First-principles data

cubic perovskite BaFeO3; r²SCAN-L (remark: doubtful); electron spin polarization in an energy window around EF: -20.15 %
Co3Ni3Cu4 in P3m1, Ir substituting for Co (next to 9 Co and 3 Cu), 11.1% Ir; r2SCAN (remark: doubtful); electron spin polarization in an energy window around EF: -52.61 %; total spin magnetic moment of the cell: 20.79 μ_B